Computed values

Q: What does r2SCAN+rVV10 give for Si2C3 [R3m] (at 6 GPa)?
A: The change in volume is -7.577 %.